Simulation summary

At the DFT (r2SCAN) level, a Ga atom (bonded to 4 O; 3.11 Å from the defect) at an O vacancy (charge +2; the missing O was bonded to 1 In, 1 Ga and 1 Zn; nearest metals Ga at 2.1 Å, Zn at 2.1 Å, In at 2.2 Å, Ga at 3.1 Å and Ga at 3.3 Å) in amorphous In-Ga-Zn oxide (In:Ga:Zn = 3:2:1) (remark: such values missed their lab check; a learned potential made the glass) shows a ⁷¹Ga quadrupolar coupling constant C_Q of 16.9 MHz and an asymmetry parameter of the nuclear quadrupole interaction of 0.64. At the TASK on r²SCAN geometries level, GaN (P63mc) with Bi on 2.78% of the N sites (1.2×10²¹ cm⁻³) (periodic array of neutral dopants, at the undoped r2SCAN lattice, no spin-orbit coupling) (remark: not checked against measurements) shows a calculated band center of the lowest impurity band in the band gap, measured from the valence band maximum of 0.99 eV, a calculated lower band edge of the lowest impurity band inside the band gap above the valence-band top of 0.71 eV, a calculated upper edge of the lowest in-gap impurity band above the VBM of 1.64 eV, a lowest gap impurity band occupation of 100 %, a Bi weight of the lowest impurity band in the band gap of 35 % and a fraction on the neighbours of Bi of the lowest impurity band in the gap of 19 %. According to hybrid DFT (HSE06), the complex formed by gallium on the aluminum site and carbon on the oxygen site in α-Al₂O₃ (charge -1, spin 1/2, about C1 symmetry) has a total net spin on aluminum atoms of 0.09 electrons, a total net spin on carbon atoms of 0.73 electrons, a total net spin on gallium atoms of 0.02 electrons and a total net spin on oxygen atoms of 0.16 electrons. According to PBEsol on rescaled r²SCAN geometries, sulfur at an interstitial site in cubic TiC [Fm3̄m, cubic] (most stable site, S taken from H2S with release of H2) (remark: not checked against measurements; the lowest interstitial has a host atom off its site, which may take a high barrier to reach; in the undisturbed crystal it would dissolve less, bind to vacancies much more strongly and perhaps move faster) has a solution energy E_sol excluding zero-point energy of 2.88 eV and a zero-point-corrected dissolution energy (zero-point term from r²SCAN) of 2.82 eV.